Calculated properties

Crystal	Space group	System	Functional	Result
Ga3ScC3	P-6m2, No. 187	lattice parameters set to ScIn3C3 values	r²SCAN	mean distance to the closest neighbouring atom 2.193 Å; average Ga-site bond length (first coordination sphere) 2.261 Å
TiHf4CN4	R3m, No. 160	biaxially strained by -4.5% in the (0001) plane, cell otherwise fixed	GGA-PBEsol	mean distance to the closest neighbouring atom 2.153 Å; shortest Hf nearest-neighbour distance 2.170 Å; maximum first-shell bond length around hafnium 2.206 Å